Computed values

crystal; symmetry; case; theory; remark; ionisation energy [eV]
Pb3SSe2(010); P2_1/m, no. 11; 8.5 Å film; PBEsol; -; 4.65
Sc2InN3(010); C2/c, no. 15; 9.6 Å film; HISS; -; 5.06
RbLiTeCl6(11-20); P312, no. 149; 9.9 Å film; r2SCAN; -; 6.71
BeZn2S3(010); Imm2, no. 44; 5.5 Å film; r2SCAN; -; 6.09
Ag2MnCr2S6(010); C2/m, no. 12; 5.1 Å film; HISS; doubtful: the result may owe much to the strain of another method's geometry; 5.79
hexagonal BaBr2(10-10); -; 7.3 Å film; PBEsol; -; 7.14
Mg2C3(100); C2/m, no. 12; 4.7 Å film; HSE06; -; 4.66
CaAg2TeSe4(110); Imma, no. 74; 5.7 Å film; r2SCAN; -; 5.25
WSe2; -; sheet; r2SCAN; -; 5.33
Sr3AsSb; Pmmn; (100) surface, 4.7 Å film; HSEsol; -; 3.01
SrCaSn(110); F-43m, no. 216; 16.3 Å film; HSEsol; -; 3.50
Mg2BrI3; Pm; sheet, 1 layer; r2SCAN+D3(BJ); -; 6.66